First-principles data

r2SCAN predicts that Ag<sub>8</sub>In<sub>2</sub>Sb (C2/m, #12) has a mean distance between the indium site and the 8 closest atoms of 2.894 Å.
r2SCAN gives Ca5In (C2/m) a mean distance between the indium site and the 8 closest atoms of 3.385 Å.